crystal	symmetry	theory	atomic volume [Å^3/atom]
IrMoRu5W	No. 38	SevenNet-0 (machine-learned potential)	14.4
CsRbLi2Br4	Imm2	PET-OMAD-S (machine-learned potential)	31.8
PtNi2Cu3	R-3m	r²SCAN+rVV10	11.8
CdSn2Te3	No. 139	r2SCAN meta-GGA	30.8
MgPd2	No. 62	PET-OMat-S (machine-learned potential)	15.8
Cl2Cs2F4Rh	No. 139	DFT (PBEsol)	22.9
Au2Co3Cu2Sc2	No. 42	r2SCAN meta-GGA	14.6
Ag3Cu5Fr6Rb2	No. 69	r2SCAN meta-GGA	41.5